At the HSE06 level, kesterite SnZnCuAgSe4 shows a lattice contribution to the thermal conductivity at 300 K, maximum over all directions (Boltzmann transport, HSE06) of 2.46 W/m·K. According to HSE06, Ag2ZnSiTe4 [I-4] (temperature: 300) has a lattice contribution to the thermal conductivity at 300 K, maximum over all directions (Boltzmann transport, HSE06) of 1.41 W/m·K, an average lattice thermal conductivity without isotope scattering at 300 K from the Boltzmann transport equation using HSE06 of 1.42 W/m·K, a HSE06-BTE ratio of four-phonon to total scattering for heat-conducting modes at T = 300 K of 21.3 %, a phonon MFP at 50% of cumulative κ_L at 300 K from the HSE06 Boltzmann transport equation of 74.2 nm, an a-axis lattice thermal conductivity at 300 K (BTE, HSE06) of 1.41 W/m·K and a κ_lat along the b axis at 300 K from the phonon Boltzmann equation in HSE06 of 1.41 W/m·K. According to HSE06, Na3Cu2FeO6 [C2/m] (temperature: 300, grain: 50) (remark: without scattering by spins) has a lattice contribution to the thermal conductivity at 300 K, maximum over all directions (Boltzmann transport, HSE06) of 6.38 W/m·K, an average lattice thermal conductivity without isotope scattering at 300 K from the Boltzmann transport equation using HSE06 of 4.42 W/m·K, an a-axis lattice thermal conductivity at 300 K (BTE, HSE06) of 3.59 W/m·K, a κ_lat along the b axis at 300 K from the phonon Boltzmann equation in HSE06 of 6.38 W/m·K and a lattice thermal cond. κ_latt ∥ c (T = 300 K, HSE06, Boltzmann eq.) of 3.11 W/m·K. According to HSE06, CaMo2O4 [Fd-3m] (temperature: 300) (remark: without scattering by spins) has a lattice contribution to the thermal conductivity at 300 K, maximum over all directions (Boltzmann transport, HSE06) of 1.67 W/m·K, an average lattice thermal conductivity without isotope scattering at 300 K from the Boltzmann transport equation using HSE06 of 1.28 W/m·K, an a-axis lattice thermal conductivity at 300 K (BTE, HSE06) of 1.08 W/m·K, a κ_lat along the b axis at 300 K from the phonon Boltzmann equation in HSE06 of 1.08 W/m·K and a lattice thermal cond. κ_latt ∥ c (T = 300 K, HSE06, Boltzmann eq.) of 1.67 W/m·K. According to HSE06, Sr2NiMoO6 [I4/m] (temperature: 300) (remark: without scattering by spins) has a lattice contribution to the thermal conductivity at 300 K, maximum over all directions (Boltzmann transport, HSE06) of 2.54 W/m·K, an average lattice thermal conductivity without isotope scattering at 300 K from the Boltzmann transport equation using HSE06 of 2.37 W/m·K, an a-axis lattice thermal conductivity at 300 K (BTE, HSE06) of 2.27 W/m·K, a κ_lat along the b axis at 300 K from the phonon Boltzmann equation in HSE06 of 2.27 W/m·K and a lattice thermal cond. κ_latt ∥ c (T = 300 K, HSE06, Boltzmann eq.) of 2.54 W/m·K. According to HSE06, Ca3Al2P4 [C2/c] has a lattice contribution to the thermal conductivity at 300 K, maximum over all directions (Boltzmann transport, HSE06) of 2.90 W/m·K. According to HSE06, Al2ZnO4 spinel has a lattice contribution to the thermal conductivity at 300 K, maximum over all directions (Boltzmann transport, HSE06) of 29.47 W/m·K. According to HSE06, wurtsalt ZnZrN2 [P3m1] (temperature: 300) has a lattice contribution to the thermal conductivity at 300 K, maximum over all directions (Boltzmann transport, HSE06) of 9.42 W/m·K, an average lattice thermal conductivity without isotope scattering at 300 K from the Boltzmann transport equation using HSE06 of 9.47 W/m·K, a HSE06-BTE ratio of four-phonon to total scattering for heat-conducting modes at T = 300 K of 9.0 %, a phonon MFP at 50% of cumulative κ_L at 300 K from the HSE06 Boltzmann transport equation of 23.0 nm, an a-axis lattice thermal conductivity at 300 K (BTE, HSE06) of 9.42 W/m·K and a κ_lat along the b axis at 300 K from the phonon Boltzmann equation in HSE06 of 9.42 W/m·K. According to HSE06, VNbO4 [#12] (temperature: 300) (remark: without scattering by spins) has a lattice contribution to the thermal conductivity at 300 K, maximum over all directions (Boltzmann transport, HSE06) of 13.48 W/m·K, an average lattice thermal conductivity without isotope scattering at 300 K from the Boltzmann transport equation using HSE06 of 9.88 W/m·K, an a-axis lattice thermal conductivity at 300 K (BTE, HSE06) of 7.38 W/m·K, a κ_lat along the b axis at 300 K from the phonon Boltzmann equation in HSE06 of 13.48 W/m·K and a lattice thermal cond. κ_latt ∥ c (T = 300 K, HSE06, Boltzmann eq.) of 8.73 W/m·K. At the HSE06 level, B6P [R-3m] (temperature: 300) shows a lattice contribution to the thermal conductivity at 300 K, maximum over all directions (Boltzmann transport, HSE06) of 228.94 W/m·K, an average lattice thermal conductivity without isotope scattering at 300 K from the Boltzmann transport equation using HSE06 of 251.07 W/m·K, a HSE06-BTE ratio of four-phonon to total scattering for heat-conducting modes at T = 300 K of 1.0 %, a phonon MFP at 50% of cumulative κ_L at 300 K from the HSE06 Boltzmann transport equation of 599.5 nm, an a-axis lattice thermal conductivity at 300 K (BTE, HSE06) of 228.94 W/m·K and a κ_lat along the b axis at 300 K from the phonon Boltzmann equation in HSE06 of 228.94 W/m·K. Experimentally, it has a thermal conductivity of 0.38 W/(cm K) (polycrystal, 298 K, impure oligocrystalline sample). At the HSE06 level, Sc2GeTe4 [#12] (temperature: 300) shows a lattice contribution to the thermal conductivity at 300 K, maximum over all directions (Boltzmann transport, HSE06) of 1.45 W/m·K, an average lattice thermal conductivity without isotope scattering at 300 K from the Boltzmann transport equation using HSE06 of 1.07 W/m·K, a HSE06-BTE ratio of four-phonon to total scattering for heat-conducting modes at T = 300 K of 17.6 %, a phonon MFP at 50% of cumulative κ_L at 300 K from the HSE06 Boltzmann transport equation of 11.5 nm, an a-axis lattice thermal conductivity at 300 K (BTE, HSE06) of 0.77 W/m·K and a κ_lat along the b axis at 300 K from the phonon Boltzmann equation in HSE06 of 1.45 W/m·K. According to HSE06, SnZrO4 [#65] (temperature: 300) has a lattice contribution to the thermal conductivity at 300 K, maximum over all directions (Boltzmann transport, HSE06) of 40.31 W/m·K, an average lattice thermal conductivity without isotope scattering at 300 K from the Boltzmann transport equation using HSE06 of 31.34 W/m·K, a HSE06-BTE ratio of four-phonon to total scattering for heat-conducting modes at T = 300 K of 3.4 %, a phonon MFP at 50% of cumulative κ_L at 300 K from the HSE06 Boltzmann transport equation of 63.6 nm, an a-axis lattice thermal conductivity at 300 K (BTE, HSE06) of 24.85 W/m·K and a κ_lat along the b axis at 300 K from the phonon Boltzmann equation in HSE06 of 26.20 W/m·K. According to HSE06, La3WO9B [#173] has a lattice contribution to the thermal conductivity at 300 K, maximum over all directions (Boltzmann transport, HSE06) of 1.98 W/m·K. According to HSE06, HfCa6O8 [#225] has a lattice contribution to the thermal conductivity at 300 K, maximum over all directions (Boltzmann transport, HSE06) of 6.86 W/m·K. At the HSE06 level, Ga4GeSb2Te [#121] shows a lattice contribution to the thermal conductivity at 300 K, maximum over all directions (Boltzmann transport, HSE06) of 13.48 W/m·K. At the HSE06 level, CdMg2Te3 [#9] shows a lattice contribution to the thermal conductivity at 300 K, maximum over all directions (Boltzmann transport, HSE06) of 5.80 W/m·K. At the HSE06 level, kyawthuite (BiSbO4) (temperature: 300) shows a lattice contribution to the thermal conductivity at 300 K, maximum over all directions (Boltzmann transport, HSE06) of 10.71 W/m·K, an average lattice thermal conductivity without isotope scattering at 300 K from the Boltzmann transport equation using HSE06 of 7.79 W/m·K, a HSE06-BTE ratio of four-phonon to total scattering for heat-conducting modes at T = 300 K of 9.2 %, a phonon MFP at 50% of cumulative κ_L at 300 K from the HSE06 Boltzmann transport equation of 31.7 nm, an a-axis lattice thermal conductivity at 300 K (BTE, HSE06) of 8.24 W/m·K and a κ_lat along the b axis at 300 K from the phonon Boltzmann equation in HSE06 of 6.62 W/m·K. According to HSE06, SrSc2O4 [Cmcm] has a lattice contribution to the thermal conductivity at 300 K, maximum over all directions (Boltzmann transport, HSE06) of 10.72 W/m·K. According to HSE06, Cu2ZnSiTe2S2 [Fmm2] (temperature: 300) has a lattice contribution to the thermal conductivity at 300 K, maximum over all directions (Boltzmann transport, HSE06) of 5.08 W/m·K, an average lattice thermal conductivity without isotope scattering at 300 K from the Boltzmann transport equation using HSE06 of 4.33 W/m·K, a HSE06-BTE ratio of four-phonon to total scattering for heat-conducting modes at T = 300 K of 15.1 %, a phonon MFP at 50% of cumulative κ_L at 300 K from the HSE06 Boltzmann transport equation of 90.6 nm, an a-axis lattice thermal conductivity at 300 K (BTE, HSE06) of 3.99 W/m·K and a κ_lat along the b axis at 300 K from the phonon Boltzmann equation in HSE06 of 5.08 W/m·K. At the HSE06 level, wurtzite-derived MgGeN2 shows a lattice contribution to the thermal conductivity at 300 K, maximum over all directions (Boltzmann transport, HSE06) of 69.41 W/m·K. At the HSE06 level, ZnCu2SiSe2S2 [#7] (temperature: 300) shows a lattice contribution to the thermal conductivity at 300 K, maximum over all directions (Boltzmann transport, HSE06) of 4.32 W/m·K, an average lattice thermal conductivity without isotope scattering at 300 K from the Boltzmann transport equation using HSE06 of 4.21 W/m·K, a HSE06-BTE ratio of four-phonon to total scattering for heat-conducting modes at T = 300 K of 12.0 %, a phonon MFP at 50% of cumulative κ_L at 300 K from the HSE06 Boltzmann transport equation of 162.1 nm, an a-axis lattice thermal conductivity at 300 K (BTE, HSE06) of 4.06 W/m·K and a κ_lat along the b axis at 300 K from the phonon Boltzmann equation in HSE06 of 4.19 W/m·K. At the HSE06 level, Zn2GeO4 [Imma] shows a lattice contribution to the thermal conductivity at 300 K, maximum over all directions (Boltzmann transport, HSE06) of 13.91 W/m·K. According to HSE06, orthorhombic CdP2 has a lattice contribution to the thermal conductivity at 300 K, maximum over all directions (Boltzmann transport, HSE06) of 11.11 W/m·K. At the HSE06 level, Zr7Ba2O16 [#148] shows a lattice contribution to the thermal conductivity at 300 K, maximum over all directions (Boltzmann transport, HSE06) of 5.66 W/m·K.